First-principles data

Calculations on tetragonal Ru2MoTi in P4/mmm with PET-OMat-S (machine-learned potential) (remark: without LO-TO splitting) yield a top zone-centre optical mode of 282 cm^-1.

With PET-OMat-S (machine-learned potential), we obtain for tetragonal Ga2AgTi in P4/mmm a C44 of 51.07 GPa, a polycrystalline Poisson's ratio ν (Hill average) of 0.294, a v_L (polycrystal) of 4.739 km/s, a v_t (polycrystal) of 2.560 km/s and a Debye temperature derived from elastic moduli of 335.1 K.

Calculations on ScNiZn2 in Fm-3m (on the lattice of TiNiZn2) with PBEsol yield a mean distance to the closest neighbouring atom of 2.564 Å and a Sc-site bond length averaged over the 8 nearest neighbours of 2.564 Å.

With r2SCAN, we obtain for cubic LaSi2 (lanthanum disilicide) in P4_332 a mean atomic volume of 22.2 Å^3/atom.